Q: What does GGA-PBE give for a (0001)-oriented surface of C40 TaSi2 [P6422, no. 181] (8.8 Å thick)?
A: The density of states within about 0.2 eV of the Fermi level is 0.762 states/eV per atom.

Task: estimate the vdW-DF-C09 result for HfZr2TiN2 [Amm2].
Answer: density of states within about 0.2 eV of the Fermi level 0.507 states/eV per atom